Task: estimate the r2SCAN+rVV10 result for ZnEt2 adsorbed on a free monolayer of h-BN (coverage 0.74 per nm², intact).
Answer: minimum nonbonded Zn(ads)···N(surf) distance 3.33 Å